Computed values

| Compound | Symmetry | Case | Theory | Remark | Result |
|---|---|---|---|---|---|
| W₃O₈ | P2/c | - | vdW-DF-cx | - | density of states within about 0.4 eV of the Fermi level 0.419 states/eV per atom |
| MgHgSeTe | Pmm2 | - | PBEsol | - | theoretical widest gap near the Fermi level 0.418 eV; theoretical gap between filled and empty levels 0.418 eV |
| In₇GaAsSb₇ | Cm | P atom occupying a Sb lattice site (site 1 of 7), site fraction 1/21 | HSE06 | - | substitution energy -0.08 eV |
| BaSr₂Al₂SnO₉ | P3̄m1 | - | PBEsol | - | volume 12.0 Å³ per atom |
| VCoSi (112̄0) | R3̄m | 5.6 Å slab | r2SCAN | - | net moment 0.45 μB per atom |
| AgCu4Bi | F-43m | Pd substituting for Cu, 1 in 16 | optB88-vdW | - | density of states within about 0.4 eV of the Fermi level 0.295 states/eV per atom |
| In3NAsSb | Cm | neutral In vacancy (site 1 of 3), 36-atom cell | r2SCAN+D3(BJ) | - | density of states within about 0.4 eV of the Fermi level 0.139 states/eV per atom |
| HfNb2WN4 | P-6m2 | - | HSE06 | - | theoretical band gap 0.00 eV |
| Sc₄RuPd₂Zn | C2/m | - | vdW-DF-cx | - | density of states within about 0.4 eV of the Fermi level 0.616 states/eV per atom |
| MgAl2O4 | I41/amd | Cr substituting for Mg, 1 in 4 | PBEsol+DMFT | - | largest lasting moment of a d shell in the paramagnet 3.857 μB; largest instantaneous moment of a d shell 3.896 μB |
| Ir3Se2Te4 | C2/m | (110) surface, 11.6 Å film | N12 | doubtful: it includes the strain energy of another functional's geometry | surface energy 1.02 J/m² |
| ScTi₂Ga₄ (101) | I4/mmm | 8.3 Å slab | BEEF-vdW | - | work function 4.59 eV |
| MgSc₂Ge₂ (101) | P4/mbm | 12.0 Å slab | r2SCAN | - | work function 3.51 eV |
| Nb₄Ru₅Ir (001) | P1̄ | 12.2 Å slab | HSE06 | - | theoretical band gap 0.00 eV |
| Cs₃TaO₄ (100) | I4̄2m | 9.2 Å slab | PBEsol | - | surface energy 0.33 J/m² |
| BaGa₂B₂O₇ | R32 | - | r2SCAN | - | median energy of the optical transitions 11.64 eV |
| Na2SrCoO4 | I-4 | - | PET-OMat-S+D3(BJ) (machine-learned potential) | without LO-TO splitting | top optical phonon 678 cm⁻¹ |
| MgCd₃SeTe₃ (112̄0) | P3m1 | 4.5 Å slab | r2SCAN | - | ionization potential 6.00 eV |
| Ag₂HgSnS₃Se | Cm | P atom occupying a S lattice site (site 1 of 2), site fraction 1/12 | PBEsol | - | theoretical gap between filled and empty levels 0.000 eV |
| SrZn2InGa | Imm2 | - | r2SCAN | - | lattice constant a 4.391 Å; lattice constant b 4.392 Å; lattice constant c 11.33 Å; density 6.122 g/cm³; mean distance to the nearest neighbour 2.746 Å; shortest distance between two atoms 2.499 Å |
| Rh₂Ni₃ | - | (0001) slab, t_film ≈ 10 Å, surface ∥ parent {111}_cubic, outermost Ni → Co | PBEsol+SOC | - | density of states within about 0.2 eV of the Fermi level 1.342 states/eV per atom; largest spin moment on one atom 1.932 μB; largest orbital moment on one atom, in size 0.114 μB |
| YScIn2N4 | Cmmm | neutral O interstitial, 32-atom cell, from the pure elements | HSE06 | doubtful: it includes the strain energy of another functional's geometry | defect formation energy 0.35 eV |
| ZrV₂Ga₄ (101) | I4/mmm | 12.0 Å slab | HSE12s | doubtful: it includes the strain energy of another functional's geometry | surface energy 1.64 J/m² |
| TaNb₂Mo₂W | C2/m | - | WC | doubtful: it includes the strain energy of another functional's geometry | energy of mixing from TaNb2Mo3 and TaNb2W3 in the P2/m structure -1.468 meV/atom |